Calculated properties

rev-vdW-DF2//r²SCAN+rVV10 predicts that the reaction O-H* + BCl3 → O-BCl2* + HCl (first ligand exchange) on hydroxylated monoclinic HfO2(-111), with 2.3 terminal OH, 2.3 bridging OH and 2.3 H2O per nm² (1.31 nm² cell) (remark: r2SCAN+rVV10 missed its lab check on barriers; a lower path may exist; other bonds change too) has an activation barrier (from the adsorbed state) of 1.14 eV and a transition-state energy (relative to the separated reactants) of -0.83 eV.